Computed values

novgorodovaite (CaCH2O3Cl) by DFT-PBEsol (remark: doubtful) → m_e* 3.60 mₑ
ordered Mg0.6Cd0.4O (space group Immm, No. 71) by DFT-PBE → m_e* 0.26 mₑ
ScY2AlO6 (space group Cm, No. 8) by DFT-PBE → m_e* 0.62 mₑ
Sc3In2AlN6 (space group C2/m) by DFT-PBE → m_e* 0.58 mₑ